crystal & symmetry & functional & formation energy [eV/atom] \\
\hline
MgLaIr$_{2}$Ge$_{2}$ & No. 164 & PET-MAD-S 1.6 (machine-learned potential) & -0.76 \\